crystal & symmetry & theory & result \\
\hline
dilithium nickel tetrafluoride & Cmmm & DFT (r2SCAN) & largest atomic moment 1.69 μB; magnetisation 0.00 T; lead of parallel spins over the best other order -1 meV per magnetic atom \\
Co2ZrPb & Fm-3m & DFT (r2SCAN) & largest atomic moment 1.27 μB; magnetisation 0.36 T; size of the spin polarisation at Fermi level 89 %; lead of parallel spins over the best other order 109 meV per magnetic atom \\